DFT (PBEsol) predicts that tetragonal CoNi₅Al₂ [I4/mmm] has an energy of mixing from Ni3Al and Co3Al in the Pm-3m structure of 14.54 meV/atom, a Poisson's ratio (Hill average) of 0.304, a longitudinal speed of sound in a polycrystal of 6.488 km/s, a transverse speed of sound in a polycrystal of 3.441 km/s and an elastic Debye temperature of 516.1 K.